First-principles data

We ran GGA-PBE on monoclinic BiGe2SbTe5(010) [Cm, #8] (film 12.1 angstroms in thickness) (remark: doubtful: it includes the strain energy of another functional's geometry) and found that its γ_surf is 0.1 J m⁻².

When the (001) surface of CsGaS2-mC16 [C2/c] (8.3 Å film) is calculated with GGA-PBE, the γ_surf is 0.4 J m⁻².

We ran GGA-PBE on hexagonal CCrMoN(11-20) [P-6m2, #187] (film 6.9 angstroms in thickness) (remark: doubtful: it includes the strain energy of another functional's geometry) and found that its γ_surf is 3.0 J m⁻².

When monoclinic GeSiZr(001) [C2/c, #15] (film 4.5 angstroms in thickness) is calculated with GGA-PBEsol, the γ_surf is 1.7 J m⁻².